{"formula": "Cs4Ca2MgZnAs4", "sg": "I-42m", "xc": "PET-OMat-S (machine-learned potential)", "transverse sound velocity vt of the polycrystalline aggregate [km/s]": 1.647, "elastic-constant Debye temperature TD [K]": 167.8}
{"formula": "La2AgCu", "sg": "Amm2", "xc": "GGA-PBEsol", "transverse sound velocity vt of the polycrystalline aggregate [km/s]": 1.288, "elastic-constant Debye temperature TD [K]": 147.2}
{"formula": "Sc2TiRuAl2", "sg": "I4mm", "xc": "SevenNet-0 (machine-learned potential)", "remark": "doubtful: it relaxed to a cell whose proportions differ from the given one's by over 8%", "transverse sound velocity vt of the polycrystalline aggregate [km/s]": 2.312, "elastic-constant Debye temperature TD [K]": 298.2}
{"formula": "GaAl3N4", "sg": "Pm", "xc": "GGA-PBEsol", "transverse sound velocity vt of the polycrystalline aggregate [km/s]": 5.382, "elastic-constant Debye temperature TD [K]": 808.1}
{"formula": "LiCuInAlTe4", "sg": "I-4", "xc": "GGA-PBEsol", "transverse sound velocity vt of the polycrystalline aggregate [km/s]": 1.776, "elastic-constant Debye temperature TD [K]": 192.0}
{"formula": "ordered Mo0.75W0.25O3", "sg": "P1", "xc": "r²SCAN", "transverse sound velocity vt of the polycrystalline aggregate [km/s]": 2.779, "elastic-constant Debye temperature TD [K]": 383.2}
{"formula": "Ti4MoCu3", "sg": "P4/mmm", "xc": "GGA-PBEsol", "transverse sound velocity vt of the polycrystalline aggregate [km/s]": 2.560, "elastic-constant Debye temperature TD [K]": 352.9}
{"formula": "ordered Hf0.25Ti0.75Sn2", "sg": "P422", "xc": "GGA-PBEsol", "transverse sound velocity vt of the polycrystalline aggregate [km/s]": 1.905, "elastic-constant Debye temperature TD [K]": 225.5}
{"formula": "SrScAgS3", "sg": "Cmcm", "xc": "HSE", "transverse sound velocity vt of the polycrystalline aggregate [km/s]": 2.430, "elastic-constant Debye temperature TD [K]": 291.1}
{"formula": "Sc2SnSe2S2", "sg": "Cm", "xc": "GGA-PBEsol", "transverse sound velocity vt of the polycrystalline aggregate [km/s]": 2.471, "elastic-constant Debye temperature TD [K]": 284.0}
{"formula": "Mg2TaN3", "sg": "C2/c", "xc": "GGA-PBEsol", "transverse sound velocity vt of the polycrystalline aggregate [km/s]": 3.445, "elastic-constant Debye temperature TD [K]": 497.3}
{"formula": "KNaCuAs", "sg": "Ama2", "xc": "PET-OMat-S (machine-learned potential)", "transverse sound velocity vt of the polycrystalline aggregate [km/s]": 1.737, "elastic-constant Debye temperature TD [K]": 197.8}
{"formula": "NbV2Mn3Al6", "sg": "Imm2", "xc": "MACE-MPA-0 (machine-learned potential)", "transverse sound velocity vt of the polycrystalline aggregate [km/s]": 2.715, "elastic-constant Debye temperature TD [K]": 385.2}
{"formula": "Al4PAs2Sb", "sg": "I-42m", "xc": "GGA-PBEsol", "transverse sound velocity vt of the polycrystalline aggregate [km/s]": 3.234, "elastic-constant Debye temperature TD [K]": 373.5}
{"formula": "Hf2ZrSeS5", "sg": "Cm", "xc": "PET-MAD-S 1.6 (machine-learned potential)", "transverse sound velocity vt of the polycrystalline aggregate [km/s]": 2.481, "elastic-constant Debye temperature TD [K]": 286.9}
{"formula": "Hf2ZnGa5", "sg": "Cmmm", "xc": "GGA-PBEsol", "transverse sound velocity vt of the polycrystalline aggregate [km/s]": 2.771, "elastic-constant Debye temperature TD [K]": 358.9}
{"formula": "HfZr3GeSi", "sg": "C2", "xc": "PET-MAD-S 1.6 (machine-learned potential)", "transverse sound velocity vt of the polycrystalline aggregate [km/s]": 3.067, "elastic-constant Debye temperature TD [K]": 375.2}
{"formula": "CaSiGeO5", "sg": "C2/c", "xc": "MACE-MPA-0+D3(BJ) (machine-learned potential)", "transverse sound velocity vt of the polycrystalline aggregate [km/s]": 4.001, "elastic-constant Debye temperature TD [K]": 598.3}
{"formula": "Na2BeGeSe3S", "sg": "P1", "xc": "PET-MAD-S 1.6 (machine-learned potential)", "transverse sound velocity vt of the polycrystalline aggregate [km/s]": 1.976, "elastic-constant Debye temperature TD [K]": 231.0}
{"formula": "Y2TiAlC", "sg": "P4/mmm", "xc": "GGA-PBEsol", "transverse sound velocity vt of the polycrystalline aggregate [km/s]": 4.069, "elastic-constant Debye temperature TD [K]": 496.3}
{"formula": "Zr3TiFe2Al6", "sg": "R3m", "xc": "EAM (force field)", "remark": "doubtful: it relaxed to a cell whose proportions differ from the given one's by over 8%", "transverse sound velocity vt of the polycrystalline aggregate [km/s]": 2.951, "elastic-constant Debye temperature TD [K]": 385.4}
{"formula": "Hf3Co6AlIn2", "sg": "Immm", "xc": "MACE-MPA-0 (machine-learned potential)", "transverse sound velocity vt of the polycrystalline aggregate [km/s]": 2.704, "elastic-constant Debye temperature TD [K]": 368.1}
{"formula": "Tl2PdCl3Br", "sg": "Amm2", "xc": "GGA-PBEsol", "transverse sound velocity vt of the polycrystalline aggregate [km/s]": 1.223, "elastic-constant Debye temperature TD [K]": 130.3}
{"formula": "NaLiSrSiO4", "sg": "I-4", "xc": "LDA", "transverse sound velocity vt of the polycrystalline aggregate [km/s]": 3.662, "elastic-constant Debye temperature TD [K]": 539.5}
{"formula": "HfSi", "sg": "Cmcm", "xc": "r²SCAN", "transverse sound velocity vt of the polycrystalline aggregate [km/s]": 3.137, "elastic-constant Debye temperature TD [K]": 404.4}
{"formula": "Ir7Ru", "sg": "P-6m2", "xc": "PET-OMAD-S (machine-learned potential)", "transverse sound velocity vt of the polycrystalline aggregate [km/s]": 2.920, "elastic-constant Debye temperature TD [K]": 402.6}
{"formula": "Ta2Co3Ni", "sg": "R-3m", "xc": "HSE", "transverse sound velocity vt of the polycrystalline aggregate [km/s]": 3.032, "elastic-constant Debye temperature TD [K]": 435.4}
{"formula": "SnHgS2", "sg": "R3m", "xc": "r²SCAN", "transverse sound velocity vt of the polycrystalline aggregate [km/s]": 1.427, "elastic-constant Debye temperature TD [K]": 159.7}
{"formula": "Ta3Nb3As3SbP2", "sg": "C2", "xc": "GGA-PBEsol", "transverse sound velocity vt of the polycrystalline aggregate [km/s]": 3.115, "elastic-constant Debye temperature TD [K]": 400.4}
{"formula": "Sc2PS", "sg": "P4/mmm", "xc": "GGA-PBEsol", "transverse sound velocity vt of the polycrystalline aggregate [km/s]": 4.515, "elastic-constant Debye temperature TD [K]": 572.6}
{"formula": "CdHgZnSe3", "sg": "Cm", "xc": "GGA-PBEsol", "transverse sound velocity vt of the polycrystalline aggregate [km/s]": 1.649, "elastic-constant Debye temperature TD [K]": 185.6}
{"formula": "MnSnAl", "sg": "P42/mmc", "xc": "GGA-PBEsol", "transverse sound velocity vt of the polycrystalline aggregate [km/s]": 3.113, "elastic-constant Debye temperature TD [K]": 394.7}